polar orthorhombic (Pca21) Hf0.5Zr0.5O2 with Ca on 3.12% of the cation sites and compensating vacancies on 1.56% of the O sites ((111) film at +2% biaxial strain, one quasi-random Zr16Hf15CaO63 cell, uniform polarization reversal with the polar and spacer layers swapping roles) was studied in r²SCAN+rVV10 (remark: not checked against measurements), where its energy of the reversed state relative to the start, with the dopants left in place equals 10.3 meV per formula unit, its spontaneous polarization (half the charge switched along c) equals 44.9 μC/cm² and its spontaneous polarization (normal to the film) equals 25.5 μC/cm².